1. boron substituted for silicon at the (114)[1-10] symmetrical tilt grain boundary in C11b-structured MoSi2, one solute per 0.81 nm² of boundary area: RPBE (remark: not checked against measurements) E_seg at the most stable segregation site, relative to a substitutional site in bulk MoSi2 (negative if bound) -1.39 eV
2. Sb substituting for Si at the coincidence interface of tetragonal MoSi2(110) with Si-terminated 3C-SiC(111), most open Si site, solute density 1/0.71 nm⁻², coincidence cell 4:9, twist 0.1°, ε(SiC) = -2%, -2.3%: DFT (r2SCAN) (remark: not checked against measurements; an idealized interface, with no sites tried inside the SiC) energy change on moving the solute from a substitutional site in bulk MoSi2 to the segregation site -1.06 eV
3. Mo substituting for Si at the coincidence interface of tetragonal MoSi2(110) with bcc Ta(110), substituting for Si 1.2 Å from the interface plane, one antisite atom per 1.06 nm², matched at 3:7 surface cells, rotated by 24.7°, Ta strained by 1.4% and -3.1%: DFT (r2SCAN) (remark: not checked against measurements; an idealized interface, with no sites tried inside the Ta) energy change on moving the solute from a substitutional site in bulk MoSi2 to the segregation site -1.87 eV
4. S substituting for Mo at the coincidence interface of tetragonal MoSi2(110) with Ti(0001), substituting for Mo 0.6 Å from the interface plane, towards the Ti, one solute atom per 0.71 nm², matched at 4:9 surface cells, rotated by 0.1°, Ti strained by 2.8% and 2.5%: DFT (r2SCAN) (remark: not checked against measurements; an idealized interface, with no sites tried inside the Ti; the solute relaxes over 1 Å off that site) energy change on moving the solute from a substitutional site in bulk MoSi2 to the segregation site -3.67 eV
5. Mo_Si substitutional defect at the coincidence-site interface of tetragonal-phase MoSi2(110) and N-terminated WC-structured TaN(0001), substituting on the most compressed Si site, one antisite atom per 0.71 nm², matched at 4:9 surface cells, rotated by 0.1°, TaN strained by 2.8% and 2.5%: DFT (r2SCAN) (remark: not checked against measurements; an idealized interface, with no sites tried inside the TaN) energy change on moving the solute from a substitutional site in bulk MoSi2 to the segregation site -3.30 eV
6. Mo substituting for Si at the metastable form of the coincidence interface of tetragonal MoSi2(110) with O-terminated α-quartz SiO2(0001), substituting for Si 1.8 Å from the interface plane, one antisite atom per 1.59 nm², matched at 9:7 surface cells, rotated by 19°, SiO2 strained by 4.4% and 4%: DFT (r2SCAN) (remark: not checked against measurements; an idealized interface, with no sites tried inside the SiO2; the partner has distorted; the clean interface may be only metastable; the host has moments that may be an artifact) energy change on moving the solute from a substitutional site in bulk MoSi2 to the segregation site -2.57 eV
7. S substituting for Mo at the coincidence interface of tetragonal MoSi2(110) with N-terminated wurtzite AlN(000-1), one solute atom per 0.71 nm², matched at 4:9 surface cells, rotated by 0.1°, AlN strained by -2.8% and -3.1%: DFT (r2SCAN) (remark: not checked against measurements; an idealized interface, with no sites tried inside the AlN; the solute relaxes over 1 Å off that site) E_seg at the most stable segregation site, relative to a substitutional site in bulk MoSi2 (negative if bound) -3.98 eV
8. S substituting for Si at the coincidence interface of tetragonal MoSi2(110) with β-Si3N4(0001), substituting on the most open Si site, one solute atom per 0.53 nm², matched at 3:1 surface cells, rotated by 29.9°, Si3N4 strained by 3.1% and 2.8%: DFT (r2SCAN) (remark: not checked against measurements; an idealized interface, with no sites tried inside the Si3N4) energy change on moving the solute from a substitutional site in bulk MoSi2 to the segregation site -1.89 eV
9. S substituting for Si at the coincidence interface of tetragonal MoSi2(110) with Ti-terminated TiN(111), one solute atom per 0.71 nm², matched at 4:9 surface cells, rotated by 0.1°, TiN strained by 0.9% and 0.6%: DFT (r2SCAN) (remark: not checked against measurements; an idealized interface, with no sites tried inside the TiN) E_seg at the most stable segregation site, relative to a substitutional site in bulk MoSi2 (negative if bound) -1.40 eV